Simulation summary

formula & symmetry & case & theory & remark & result \\
\hline
gas-phase dissociative ionization e⁻ + HfCl3(OiPr) → HfCl3⁺ + OiPr + 2 e⁻ & - & - & PBE0-D3(BJ)//ωB97X-D3(BJ) & not checked against measurements & Eth (thermochemical, 0 K) 13.05 eV \\
clean amorphous InGaZnO₄ surface & - & surface O atom (bonded to Ga, and to C of the adsorbate; 0.4 Å above the adsorbate-free surface's top heavy atom) beside intact adsorbed W(CO)6, adsorbate coverage of 0.86 per nm² & r2SCAN+rVV10 & one small patch, and a learned potential made the glass; a bond of the surface opens & O-Ga bond distance 1.88 Å; O–C bond length to the adsorbate 1.31 Å \\
reaction Ti(CH3NCH2)(N(CH3)2)* → Ti(N(CH3)2)* + CH3NCH2* on Si-terminated C49-TiSi2(021) (axes a < c < b) & - & - & optB88-vdW//rev-vdW-DF2 & this method puts whole depositions too far uphill & ΔE_rxn (species adsorbed separately) 0.09 eV \\
Ca:Hf₀.₅Zr₀.₅O₂ in the antipolar Pbca phase, 3.12 cation% Ca, with compensating V_O on 1.56% of O sites & - & in-plane lattice fixed to the polar phase's (001) plane at -1% biaxial strain, most stable orientation of this phase, one Zr₁₆Hf₁₅CaO₆₃ special quasirandom structure & r2SCAN+rVV10 & - & V/N_cation 33.19 Å³; in-plane film stress, averaged over the two in-plane directions (tensile > 0) -3.2 GPa \\
Al₂O₃ (amorphous, 7.2 surface OH per nm²) & - & N atom (bonded to H and 2 C, and to Al of the surface) of intact adsorbed HNEtMe, adsorbate coverage of 0.90 per nm² & HSE06 ΔSCF on r2SCAN+rVV10 geometries & not checked against measurements; one small patch, and a learned potential made the glass; the surface is metastable, as it has a lower form & core-level N 1s binding-energy shift (relative to N bonded to H and 2 C in gaseous HNEtMe) 1.03 eV \\
Si(SiH₃)₃-F + OH⁻ (Si-F cleavage in water, cluster model of halogen-etched Si) & - & 1 M etchant, 4 more waters treated explicitly, associative channel & ωB97M-V/SMD//B3LYP-D4 & this method missed its lab check & electronic energy of the entrance-channel complex relative to the separated-reactant asymptote -41.6 kJ/mol; ΔEel(separated reactants → TS1, Si–O formation + H transfer) -41.3 kJ/mol; relative electronic energy of the adduct intermediate (separated reactants set to zero) -93.5 kJ/mol; TS2 electronic energy (Si-F bond breaks, vs. free reactants) -72.7 kJ/mol; electronic energy change from the isolated reactants to the product complex -97.3 kJ/mol \\
aqueous species Cd(NH₂OH)(H₂O)₅²⁺ & - & octahedral, singlet, ligand bound by 1 amine N, protonated at O on N; ligand, in any protonation state: hydroxylamine & ωB97M-V/SMD//B3LYP-D4 with no outer waters & - & WBI(Cd–N_amine) 0.16; lowest Cd–H2O bond order (Wiberg) 0.10; largest Wiberg index between cadmium and any aqua ligand 0.11 \\
pseudomorphic Al0.5Ga0.5N on GaN(0001) & - & model's 8 N atoms bonded to three Ga and one Al in the GaN in a stack & PBEsol on HSE06 geometries & atoms' shifts narrowly missed their lab check; one small model of the interface; the alloy is an ordered stand-in & average initial-state N 1s core-level shift relative to the mean binding energy inside the GaN -0.31 eV; lowest initial-state shift ΔEB of the N 1s level relative to its mean in the interior of the GaN -0.31 eV; highest initial-state N 1s core-level shift with respect to the mean in the GaN interior -0.31 eV \\
nitrogen vacancy (V_N) in the vicinity of the SiO₂/GaN(11̄00) interface & - & interface 2, 6.2 Å into GaN, 4×Ga coordination & DFT-HSE06 & one site in one model; a metastable level; this method missed its lab check & trap energy ET − EV for the +3/+2 transition, with respect to the GaN valence band 0.40 eV; trap depth below the GaN conduction band edge, +3/+2 transition 2.81 eV; thermodynamic charge-state transition energy (+3/+2) measured from the valence band top of amorphous SiO₂ 1.67 eV; thermodynamic transition level (+3/+2), energy below the conduction band minimum of amorphous SiO₂ 5.80 eV; trap energy ET − EV for the +2/+1 transition, with respect to the GaN valence band 0.35 eV; trap depth below the GaN conduction band edge, +2/+1 transition 2.86 eV \\
α-GaN & - & Si–vacancy complex (Si(Ga)–V(Ga)), charge 0, spin 1, about C1 symmetry, nucleus: Ga with 4 N at 1.93 to 1.95 Å, 3.89 Å from the atom with the most spin & PBEsol on HSE06 geometries & the ground state is unsure; the isotropic part lacks core polarization & isotropic hyperfine parameter a(⁶⁹Ga) -39.5 MHz; b(⁶⁹Ga) (axial hf term, A∥ = a + 2b) 1.72 MHz \\
pristine W(110) & - & O atom (in C5MoO5; bonded to C; one of 3 alike) of the adsorbed product of the step Mo(CO)6 → Mo(CO)5* + CO*, adsorbate coverage of 0.88 per nm² & r2SCAN ΔSCF on r2SCAN+rVV10 geometries & not checked against measurements; the product may have lower forms; a charge-transfer final state, so the main line may lie higher & O 1s XPS chemical shift (work function of the adsorbate-free surface added) from O bound to C in gas-phase molybdenum hexacarbonyl -2.46 eV; final-state (screening) part of the O 1s shift (relative to O bonded to C in gaseous hexacarbonylmolybdenum, after adding the adsorbate-free surface's work function) -2.25 eV \\
w-AlN(0001) capacitor (Pd(111) electrodes, shorted, V = 0) & - & 8 cation layers thick, fcc Pd strained to match the film, abrupt interfaces, single domain & LDA on r2SCAN+rVV10 geometries & the same calculation in HSE06 missed its lab check & φBn at the interface where P points from the electrode into the film 3.21 eV; n-type Schottky barrier with polarisation pointing towards the interface 2.83 eV; hole barrier height for polarization directed away from the interface 1.10 eV; hole Schottky barrier height with polarization pointing toward the interface 1.48 eV \\
ion-pair production in the gas phase (e + S(O)H → SH⁺ + O⁻ + e) & - & - & ωB97M-V//ωB97X-D3(BJ) & not checked against measurements & Eth (thermochemical, 0 K) 13.15 eV \\
Si₄O₅N₂/Si(001) & - & Si dangling bond (backed by three Si, a centre of the Pb family) near the interface, 0.9 Å into the Si from interface 1, total charge 0, reaction: Si• + HF → Si-F + H & r2SCAN+rVV10 & one path at one site in one model; a route with other bond changes is lower; the released atom ends up bonded, not free; not checked against measurements & Ea,fwd 0.66 eV; backward barrier 1.28 eV \\
a-SiO₂ with an areal fluorine density of 4.1×10¹⁴ cm⁻² & - & ligand transfer F* + Al(CH3)3 → CH3* + AlF(CH3)2, which hands CH3 to a top Si atom (originally bonded to 3 O and 1 F), 1.45 nm² surface cell & r2SCAN+rVV10 & this method missed its lab check on barriers; one patch of a glass that a learned potential made & intrinsic barrier from the adsorbed state 0.83 eV; relative energy of the transition state, with the separated reactants as zero 0.20 eV; energy barrier of the back reaction from the adsorbed products 1.59 eV; overall energy barrier, desorption included (largest energy rise from any state to any later state) 0.83 eV \\
bulk solid phase of In₂O₃ & Ia-3 & etch reaction 1/2 In2O3(s) + 3 HCl(g) + DME(g) → InCl3(DME)(g) + 1.5 H2O(g) (DME = 1,2-dimethoxyethane) & rev-vdW-DF2//r2SCAN+rVV10 & only r2SCAN+rVV10 has a lab check's verdict; the last uptake includes an O atom's return to its site & overall reaction energy per atom removed -1.41 eV \\